DFT results

B2GP-PLYP-D3(BJ)//ωB97X-D3(BJ) gives cleavage of the InF2–OH bond in gas-phase InF2(OH) (remark: not checked against measurements) an energy required to break the bond at T = 0 K of 3.38 eV.
PBE0-D3(BJ)//ωB97X-D3(BJ) gives the gas-phase dissociation InH3(OMe2) → InH3 + Me2O (remark: not checked against measurements) an energy required to break the bond at T = 0 K of 0.53 eV.
PBE0-D3(BJ)//ωB97X-D3(BJ) predicts that cleavage of the NiI–NH2 bond in gas-phase NiI(NH2) (remark: not checked against measurements) has an energy required to break the bond at T = 0 K of 2.90 eV.
r2SCAN-D4//ωB97X-D3(BJ) gives the gas-phase dissociation BCl2(dmae) → BCl2 + dmae (dmae: 2-dimethylaminoethoxo) (remark: not checked against measurements) an energy required to break the bond at T = 0 K of 5.74 eV.
r2SCAN-D4//ωB97X-D3(BJ) predicts that the gas-phase dissociation Te(SMe)2 → Te(SMe) + SMe (remark: not checked against measurements) has an energy required to break the bond at T = 0 K of 2.03 eV.
CCSD(T)//ωB97X-D3(BJ) predicts that the dissociation of gaseous HfBr into Hf and Br atoms (remark: not checked against measurements; includes a large, rough spin-orbit shift; an atom's spin-orbit lowering may be too small) has an energy required to break the bond at T = 0 K of 4.38 eV.
ωB97M-V//ωB97X-D3(BJ) gives the gas-phase dissociation CoCl2(NHMe2) → CoCl2 + HNMe2 (remark: not checked against measurements) an energy required to break the bond at T = 0 K of 1.29 eV.
B2GP-PLYP-D3(BJ)//ωB97X-D3(BJ) predicts that the gas-phase dissociation SnH3(NHMe) → SnH2(NHMe) + H (remark: not checked against measurements) has an energy required to break the bond at T = 0 K of 2.96 eV.
r2SCAN-D4//ωB97X-D3(BJ) predicts that the gas-phase dissociation SnMe3(CH2SiMe3) → SnMe2(CH2SiMe3) + CH3 (remark: not checked against measurements) has an energy required to break the bond at T = 0 K of 2.68 eV.
CCSD(T)//ωB97X-D3(BJ) gives the gas-phase dissociation TiEtCl2 → TiEtCl + Cl (remark: not checked against measurements) an energy required to break the bond at T = 0 K of 4.96 eV.
CCSD(T)//ωB97X-D3(BJ) gives ZrF3 → ZrF2 + F (gas phase) (remark: not checked against measurements; a ground state's spin is unsure) an energy required to break the bond at T = 0 K of 6.97 eV.
ωB97M-V//ωB97X-D3(BJ) predicts that GeOI2 → GeOI + I (gas phase) (remark: not checked against measurements) has an energy required to break the bond at T = 0 K of 1.92 eV.